Calculated properties

r2SCAN+rVV10 gives one H2 molecule in a-Al<sub>2</sub>SiO<sub>5</sub> (single-cell bottleneck in a ring containing 5 aluminum, 1 silicon and 6 oxygen atoms, center-to-nearest-atom distance 1.75 Å in the pristine glass, closest approach 1.90 Å between H and O) (remark: not checked against measurements; a learned potential made the glass) a gas permeation barrier, taken as the maximum insertion energy along the easiest path through the glass with respect to the free gas of 1.31 eV and a change in the permeation barrier due to zero-point motion of 0.15 eV. rev-vdW-DF2 on r2SCAN+rVV10 geometries gives one Ar atom in Si<sub>27</sub>C<sub>18</sub>O<sub>45</sub>H<sub>54</sub> supercell representing low-k OSG (SiCOH) with 2 terminal methyls per 3 Si (at the limiting aperture of a single model cell, centered 1.54 Å from the closest atom of the undeformed glass, with a nearest contact of 2.60 Å from diffusant Ar to network H) (remark: not checked against measurements; the glass is a bond-switching model) a gas permeation barrier, taken as the maximum insertion energy along the easiest path through the glass with respect to the free gas of 0.35 eV and a migration energy E<sub>m</sub> (deepest site to the peak of the lowest-barrier path across the glass) of 0.58 eV. r2SCAN+rVV10 predicts that one He atom in a-AlN (bottleneck of one cell, ring atoms: 4 Al and 4 N, center to nearest atom of unperturbed glass: 1.26 Å, shortest contact: 2.00 Å for He–Al) (remark: not checked against measurements; a learned potential made the glass; bonds of the glass change) has a gas permeation barrier, taken as the maximum insertion energy along the easiest path through the glass with respect to the free gas of 2.67 eV, a migration energy E<sub>m</sub> (deepest site to the peak of the lowest-barrier path across the glass) of 2.41 eV and a change in the permeation barrier due to zero-point motion of 0.09 eV. r2SCAN on r2SCAN+rVV10 geometries gives one Ar atom in a-Al<sub>3</sub>O<sub>3</sub>N (limiting constriction of one cell, 7 Al/2 N/5 O ring, centered 0.81 Å from the closest atom of the pristine network, d<sub>min</sub>(Ar–Al) = 2.39 Å) (remark: not checked against measurements; a learned potential made the glass; bonds of the glass change; a lower path may be missing) a gas permeation barrier, taken as the maximum insertion energy along the easiest path through the glass with respect to the free gas of 5.88 eV and a migration energy E<sub>m</sub> (deepest site to the peak of the lowest-barrier path across the glass) of 4.62 eV. r2SCAN+rVV10 gives one CO molecule in amorphous Si-O-C network in which 9% of the atoms are C and none are H (model stoichiometry Si<sub>42</sub>C<sub>10</sub>O<sub>64</sub>) (bottleneck of one cell, ring = 9 Si + 9 O, d(bottleneck center–nearest atom) = 2.43 Å in the unperturbed host, guest–host d<sub>min</sub> = 2.55 Å for C···O) (remark: not checked against measurements; the glass is a bond-switching model; for the intact gas, which may also react with the glass) a gas permeation barrier, taken as the maximum insertion energy along the easiest path through the glass with respect to the free gas of 0.20 eV, a migration energy E<sub>m</sub> (deepest site to the peak of the lowest-barrier path across the glass) of 0.53 eV and a change in the permeation barrier due to zero-point motion of 0.05 eV. r2SCAN on r2SCAN+rVV10 geometries predicts that one He atom in phosphosilicate glass with one P to eight Si (modelled as Si32P4O74) (remark: not checked against measurements; the glass is a bond-switching model) has an activation energy for permeation, from the gas phase to the top of the easiest path through the glass (median of 5 cells) of 0.25 eV and a 5-cell median of the bottleneck energy on the easiest diffusion path through the glass, relative to the most stable site of 0.25 eV. r2SCAN+rVV10 gives one H2O molecule in organosilicate glass (SiCOH) with one methyl group to each Si (modelled as Si22C22O33H66) (at one cell's bottleneck, centred 1.9 Å from the nearest atom of the undisturbed glass, closest contact H to H 1.97 Å) (remark: not checked against measurements; the glass is a bond-switching model; a lower path may be missing) a gas permeation barrier, taken as the maximum insertion energy along the easiest path through the glass with respect to the free gas of -0.24 eV, a migration energy E<sub>m</sub> (deepest site to the peak of the lowest-barrier path across the glass) of 0.34 eV and a change in the permeation barrier due to zero-point motion of 0.06 eV. r2SCAN+rVV10 gives one H2 molecule in borophosphosilicate glass with three B and two P to 14 Si (modelled as Si28B6P4O75) (at one cell's bottleneck, in a ring of 4 Si, 1 B, 2 P and 7 O atoms, centred 1.96 Å from the nearest atom of the undisturbed glass, closest contact H to O 2.35 Å) (remark: not checked against measurements; the glass is a bond-switching model) a gas permeation barrier, taken as the maximum insertion energy along the easiest path through the glass with respect to the free gas of 0.49 eV, a migration energy E<sub>m</sub> (deepest site to the peak of the lowest-barrier path across the glass) of 0.62 eV and a change in the permeation barrier due to zero-point motion of 0.13 eV. r2SCAN+rVV10 gives one HCl molecule in a-Si<sub>4</sub>O<sub>5</sub>N<sub>2</sub> (single-cell bottleneck in a ring containing 8 silicon, 4 nitrogen and 4 oxygen atoms, center-to-nearest-atom distance 1.86 Å in the pristine glass, closest approach 2.03 Å between H and O) (remark: not checked against measurements; a learned potential made the glass; for the intact gas, which may also react with the glass) a gas permeation barrier, taken as the maximum insertion energy along the easiest path through the glass with respect to the free gas of 2.85 eV, a migration energy E<sub>m</sub> (deepest site to the peak of the lowest-barrier path across the glass) of 3.14 eV and a change in the permeation barrier due to zero-point motion of 0.11 eV. r2SCAN on r2SCAN+rVV10 geometries predicts that one Xe atom in amorphous Si<sub>40</sub>O<sub>40</sub>N<sub>18</sub>C<sub>10</sub>H<sub>14</sub> cell representing SiOCN with 11 at.% H (bottleneck in one cell, ring of 11 Si + 2 C + 2 N + 7 O, center 2.32 Å from the closest atom of the pristine glass, closest contact d(Xe–H) = 2.56 Å) (remark: not checked against measurements; the glass is a bond-switching model) has a gas permeation barrier, taken as the maximum insertion energy along the easiest path through the glass with respect to the free gas of 1.43 eV and a migration energy E<sub>m</sub> (deepest site to the peak of the lowest-barrier path across the glass) of 1.53 eV. rev-vdW-DF2 on r2SCAN+rVV10 geometries gives one triplet O2 molecule in hydrogenated amorphous silicon carbonitride (SiCN:H) with 39% H (modelled as Si36N22C28H54) (at one cell's bottleneck, centred 1.9 Å from the nearest atom of the undisturbed glass, closest contact O to H 2.30 Å) (remark: not checked against measurements; the glass is a bond-switching model; the search can miss sites where the gas takes an electron or reacts) a gas permeation barrier, taken as the maximum insertion energy along the easiest path through the glass with respect to the free gas of 0.06 eV and a migration energy E<sub>m</sub> (deepest site to the peak of the lowest-barrier path across the glass) of 0.32 eV. PBE0-D3(BJ) on r2SCAN+rVV10 geometries gives one CO2 molecule in densified amorphous SiO2 (at one cell's bottleneck, in a ring of 10 Si and 10 O atoms, centred 1.97 Å from the nearest atom of the undisturbed glass, closest contact O to O 2.47 Å) (remark: not checked against measurements; the glass is a bond-switching model) a gas permeation barrier, taken as the maximum insertion energy along the easiest path through the glass with respect to the free gas of 1.94 eV and a migration energy E<sub>m</sub> (deepest site to the peak of the lowest-barrier path across the glass) of 2.12 eV.